DFT results

We ran GGA-PBEsol on monoclinic Li$_{2}$CoAlO$_{4}$ [#12] and found that its highest Γ-point phonon frequency of the simulation cell is 637.3 cm-1.